DFT results

Calculations on hexagonal Co₄GePt [P6̄m2, hexagonal] (using the Co₄GeSi cell parameters) with optB86b-vdW yield a DOS within ~0.2 eV of EF of 1.189 states/eV per atom, a DOS spin polarization near EF of -46.22 % and a largest atomic spin magnetic moment of 1.400 μ_B.